initially clean GaAs(110) after adsorption of 5.9 Br atoms per nm², removal of one surface atom as GaBr(g), surface area of 1.35 nm² per cell by r²SCAN+rVV10 (remark: not checked against measurements; a rebuilt layer, which a real surface needn't reach; an upper bound) → removal energy (at the easiest site found, with any ligands taken from the surface) 2.65 eV